Calculated properties

Ni4Nb3 in I4/mmm, #139
functional: SG4
mean density of states in a window of roughly ±0.2 eV centred on EF: 0.692 states/eV per atom